Simulation summary

formula; case; theory; remark; quadrupole coupling C_Q of ⁷¹Ga [MHz]; field-gradient asymmetry η
amorphous InGaZnO4 of low density (5.53 g/cm³); "Ga atom (bonded to 4 O; 3.53 Å from the defect) at an O vacancy (charge 0; the missing O was bonded to 2 In and 1 Ga; nearest metals Ga at 1.8 Å, In at 1.8 Å, In at 2.7 Å, Ga at 2.9 Å and Zn at 3.3 Å)"; r2SCAN; "such values missed their lab check; a learned potential made the glass"; 22.0; 0.45